DFT results

Compound  Symmetry  Method  Remark  Enthalpy of formation [eV/atom]  experimental value
ZrHfSi2  Pmmm  MACE-MPA-0 (machine-learned potential)  -  -0.50  -
PrV4P12  Immm  PBE  -  -0.36  -
AlSc2N3  P-3m1  PBEsol  -  -1.80  -
LaFe4P12  Im-3  RPBE  doubtful: it includes the strain energy of another functional's geometry  -0.51  -
Mo6CuPt  Pm-3  PBE  doubtful: it includes the strain energy of another functional's geometry  0.03  -
Al8As5Sb3  Cm  vdW-DF-cx  -  -0.34  -
LiCdAuSn  F-43m  PET-MAD-S 1.6 (machine-learned potential)  -  -0.27  -
AgAlOSe  Pmm2  PBE+D3(BJ)  -  -0.75  -
zirconium orthosilicate (ZrSiO4)  F-43m  PBE  doubtful: it includes the strain energy of another functional's geometry  -3.00  ZrSiO4 (phase not stated): formation enthalpy = -2033.4 kJ/mol, or -3.5125 eV/atom (298 K)
Ca2AlTaO6  P4/mmm  PBEsol  -  -3.18  -
insizwaite (platinum dibismuthide)  -  LAK  doubtful: it includes the strain energy of another functional's geometry  -0.14  -
tungsten triselenide (WSe3)  P4/nmm  r2SCAN  doubtful: it includes the strain energy of another functional's geometry  0.14  -